Calculated properties

orthorhombic ordered Ge0.3Si0.7 in Imm2, ε_biax = +3% in the (001) plane | r2SCAN meta-GGA | strain energy: 19.04 meV/atom | average in-plane stress (tensile positive): 4.684 GPa
tetradymite-type Sb2SeTe2 in R-3m, -1.6% biaxial strain in the (0001) plane | PBE+D3(BJ) | strain energy: 3.922 meV/atom | average in-plane stress (tensile positive): -1.333 GPa